First-principles data

At the HSE06 with spin-orbit coupling level, CuHgAuSnTe4 (I-4) shows a band gap by HSE06 with spin-orbit coupling of 0.00 eV and an inversion energy by HSE06 (negative if inverted) of -0.29 eV. According to HSEsol, Tl8Sn8SbP7S32 (P1) has an energy of formation of -0.4 eV/atom. According to HSE06 with spin-orbit coupling where it matters, averaged at 300 K, over all directions, Al4GaSb5 (Imm2) has a mean hole mass in HSE06 of 0.36 mₑ. At the r²SCAN+rVV10 level, Ce2ZnSb4 (P-4m2) (remark: the magnetic order is undecided) shows a net moment of 0.3 μB/atom. According to r2SCAN meta-GGA, Ga2Nb3(211) surface (P4/mbm) (remark: on (211), next to Nb) has a barrier to splitting adsorbed CH4 in r2SCAN of 0.62 eV, a barrier to splitting gaseous CH4 in r2SCAN of 0.335 eV and a transition-state energy for splitting CH4 in r2SCAN of 0.34 eV. At the r2SCAN meta-GGA level, VSn7O16(010) surface (Immm) shows a surface energy of 1.1 J/m2. At the r2SCAN meta-GGA level, interstitial Co in Nb3AlC2 (P63/mmc) shows a binding energy of one added Co atom of -0.84 eV, a volume that one added Co atom takes up of 6.4 Å³ and a change of the cell's net moment with one Co atom added of 0.62 μB. According to r2SCAN meta-GGA, an interstitial Si atom in Ta2Zr2C3 (C2/m) has a binding energy of one added Si atom of -2.01 eV, a volume that one added Si atom takes up of 12.2 Å³ and a change of the cell's net moment with one Si atom added of 0.00 μB. According to r2SCAN meta-GGA, MnFeCo2 (P4/mmm) has a volume of 11 Å³/atom. At the r2SCAN meta-GGA level, Gd24Ga7BO48 (Cm) (remark: the magnetic order is undecided) shows a net moment of 0.3 μB/atom. According to r2SCAN meta-GGA, Zn15Mg8CaS24 (P1) has a volume of 21 Å³/atom. At the r2SCAN meta-GGA level, ZnScCrS4 (Imma) shows a net moment of 0.0 μB/atom.